We ran DFT (PBEsol) on ordered Mg0.25Zn0.75O in Cm (-1.2% (100) biaxial strain) and found that its atomic volume is 11.7 A^3/atom.
We ran DFT (PBEsol) on WTa3N2 in Imm2 and found that its atomic volume is 12.7 A^3/atom.
When cadmium metastannate (CdSnO3) in R32 (+3% (0001) biaxial strain) is calculated with PBE+D3(BJ), the atomic volume is 13.8 A^3/atom.
We ran DFT (PBE) on Hf10NiBi5 in I422 and found that its atomic volume is 22.2 A^3/atom.